DFT results

[MACE-MPA-0 (machine-learned potential)] Ti2CO6 (space group C222): lowest q = 0 optical phonon frequency ν_opt (minus sign if imaginary) = -98.50 cm^-1
[GGA-PBEsol] orthorhombic Pd₃Au₃Sn₂ (space group Pmm2): formation energy per atom = -0.29 eV per atom
[MACE-MPA-0+D3(BJ) (machine-learned potential)] Hf3ZrO8 (space group Amm2), -0.8% biaxial strain in the (001) plane: energy relative to the unstrained structure = 2.609 meV atom⁻¹, avg. in-plane stress (+ = tension) = -4.764 GPa
[GGA-PBE] ordered As₂Se₁.₅S₁.₅, sheet, +2% uniaxial strain along the shortest lattice vector, other dimensions fixed (remark: doubtful): ionization energy = 5.67 eV
[PET-OMAD-S (machine-learned potential)] hexagonal K₃Sb, at 4.5 GPa (remark: without LO-TO splitting): highest optical phonon frequency at Γ = 182 cm^-1
[revPBE] Ta2Cr3CN4 (space group Amm2), on the lattice of Ta2Nb3CN4: net spin moment = 0.18 Bohr magnetons per atom
[GGA-PBEsol] TiNbC2 (space group R-3m): N(E) within ~0.2 eV of E_F = 0.318 states/eV per atom, mean magnitude of the group velocity on the Fermi surface = 6.101 10⁵ m/s
[GGA-PBE] tetragonal Nb₂CrFe (space group P4/mmm): formation energy per atom = -0.04 eV per atom
[GGA-PBEsol] HfZr2N3 (space group P-6m2), -0.5% biaxial strain in the (0001) plane: N(E) within ~0.4 eV of E_F = 0.259 states/eV per atom, energy relative to the unstrained structure = 1.234 meV atom⁻¹, avg. in-plane stress (+ = tension) = -3.085 GPa
[vdW-DF-cx] orthorhombic SnGe₂SiO₈ (space group Cmm2), (001) biaxial strain, ε = +1%: calculated direct gap E_g,dir = 1.080 eV
[GGA-PBEsol] orthorhombic MgCdHF₃ (space group Cmcm), at 9 GPa: V/N = 11.3 Å³ per atom
[HSE06@PBE] T2-phase NaNbO₃, (110) biaxial strain, ε = -1%: calculated band gap E_g = 3.54 eV [expt.: unstrained NaNbO3 (Pbcm): band gap 3.48 eV]
[LDA] 3R-TaS₂, at 0.5 GPa: N(E) within ~0.2 eV of E_F = 0.757 states/eV per atom, mean magnitude of the group velocity on the Fermi surface = 2.843 10⁵ m/s
[r²SCAN] monoclinic Ti₃NbB₄ (space group Pm): N(E) within ~0.2 eV of E_F = 0.427 states/eV per atom
[GGA-PBE] orthorhombic Na₂PtO₂ (space group Immm), (001) biaxial strain, ε = +2.4% (remark: without LO-TO splitting): highest optical phonon frequency at Γ = 523 cm^-1
[PET-OMAD-S (machine-learned potential)] monoclinic ordered Ge₀.₇₅Sn₀.₂₅ (space group P2₁/m): V/N = 25.6 Å³ per atom